Simulation summary

amorphous mixed oxide of indium, gallium and zinc in the atomic proportions 4:2:3, O atom (bonded to 1 In and 2 Zn; to 1 In, 1 Ga and 2 Zn without the defect; 1.54 Å from the defect) at interstitial H (charge -1; as a hydroxyl; nearest metals Zn at 2.3 Å, Ga at 2.3 Å, Zn at 2.6 Å, Zn at 2.7 Å and In at 2.7 Å) by LAK on r²SCAN geometries (remark: such values missed their lab check; a learned potential made the glass; metals trap two of the electrons, and in HSE06 such forms are almost never as stable as charge +1) → ¹⁷O QCC (C_Q) 3.50 MHz
gas-phase ion-pair dissociation e⁻ + MoClBr₃ → MoClBr₂⁺ + Br⁻ + e⁻ by PBE0-D3(BJ)//ωB97X-D3(BJ) (remark: not checked against measurements) → thermochemical threshold at 0 K 8.36 eV
isolated system of one neutral beryllium atom and one neutral lanthanum atom, pair energy minus the sum of the isolated-atom energies, lowest state found by scalar-relativistic PBE0 (remark: not checked against measurements) → V(r = 0.4 Å) 902.1 eV, V(r = 0.45 Å) 671.1 eV, V(r = 0.5 Å) 506.5 eV, V(r = 0.6 Å) 296.2 eV, V(r = 0.7 Å) 181.1 eV, V(r = 0.8 Å) 116.6 eV
surface decomposition of CH₃I* to CH₃* + I* on the Si termination of tetragonal-phase MoSi₂(112) by r²SCAN+rVV10//rev-vdW-DF2 (remark: the same calculation in rev-vdW-DF2 missed its lab check) → activation energy from the adsorbed reactant 0.55 eV, energy of the activated complex relative to the reactant in the gas phase -0.03 eV
gas-phase reaction LaBr3 + H2O → LaBr2(OH) + HBr by PBE0-D3(BJ) (remark: not checked against measurements) → reaction enthalpy ΔH_r at T = 298 K 47.3 kJ/mol, molar reaction entropy Δ_rS_m at 298 K and 1 bar 15 J/(mol K)
amorphous mixed oxide of indium, gallium and zinc in the atomic proportions 1:1:2, O atom (bonded to 3 In at 2.06 to 2.13 Å), quenched, defect-free, sample ID 1 by HSE06 on r²SCAN geometries (remark: such values missed their lab check; a learned potential made the glass) → ¹⁷O QCC (C_Q) 4.46 MHz
pristine anatase TiO₂(001), etch step CF4(g) → CF3 (on 1 O and 1 Ti) + F (on 1 Ti) (CF4 breaking its C-F bond), surface area of 1.28 nm² per cell by HSE06-D3(BJ)//r²SCAN+rVV10 (remark: not checked against measurements) → E_ads of the reactant prior to reaction (more negative = stronger binding) -0.18 eV, reaction energy from the separated reactants to the product -2.61 eV
bare C54 TiSi₂(001) surface, reaction MoCl5 → MoCl4* + Cl* at a full inhibitor layer of aniline (bound by aniline → C6H6N* + H*; 4.5 per nm²), less one molecule per cell,, in-plane cell area 1.57 nm², pressure of the gas 10 Pa by transition-state theory on rev-vdW-DF2//r²SCAN+rVV10 (remark: not checked against measurements; from a constrained structure, not a true saddle; its electronic state is in doubt; the inhibitors move aside, over an unknown barrier; the slab has a lower form; with estimated vibrations) → log10 of the reverse rate constant in s⁻¹ at 400 °C 10.4